optB88-vdW run on SrPt3Al2 (P6/mmm) finished: formation energy = -1.08 eV per atom
r2SCAN run on CsAg2Cl2I (P21/m) finished: formation energy = -1.13 eV per atom
HSE06+D3(BJ) run on BiSbSTe2 (C2/m) finished: formation energy = -0.23 eV per atom
r2SCAN run on YSc3Al2N6 (P2/m) finished: formation energy = -1.69 eV per atom
AM05 run on ordered Ba0.5Sr0.5Au (P4/mmm) finished: formation energy = -0.62 eV per atom
PBEsol run on GaPSSe3 (P1) finished: formation energy = -0.31 eV per atom
r²SCAN+SOC run on LaPtGa3 (I4mm) finished: formation energy = -0.91 eV per atom
HSE06 run on HfZrW2V4Ge4 (I4mm) finished: formation energy = -0.43 eV per atom
r²SCAN+rVV10 run on ordered HfS1.25Te0.75 (P3m1) finished: formation energy = -1.51 eV per atom
MACE-MPA-0 (machine-learned potential) run on Ta3In (Pm-3n) finished: formation energy = 0.14 eV per atom
optB88-vdW run on ZnIn2 (Cmmm) (remark: doubtful: it includes the strain energy of another functional's geometry) finished: formation energy = 0.10 eV per atom
BEEF-vdW run on Cs3RbNi2O4 (Amm2) finished: formation energy = -1.22 eV per atom